Simulation summary

* TiCu4In (F-43m): r2SCAN with spin–orbit coupling orbital moment per Ti atom (M ∥ c) -0.012 μ_B, Ti orbital moment for magnetization along the a axis -0.012 μ_B
* YSb3O9 (Cmcm): r²SCAN electron occupation of the 4d subshell per yttrium atom 1.0, VBM-referenced center of mass of the occupied Y 4d partial DOS -2.88 eV, electron occupation of the 5s subshell per antimony atom 0.7, VBM-referenced center of mass of the occupied Sb 5s partial DOS -8.21 eV, electron occupation of the 5p subshell per antimony atom 1.1, VBM-referenced center of mass of the occupied Sb 5p partial DOS -4.78 eV